Calculated properties

r²SCAN gives Ca4TaN4 [P-1] an energy above hull of 0.0 meV/atom, a cohesive energy of 5.24 eV/atom and a formation energy with spin-orbit coupling of -1.299 eV/atom. r²SCAN predicts that In3Sn [P4/mmm] has an energy above hull of 73 meV/atom.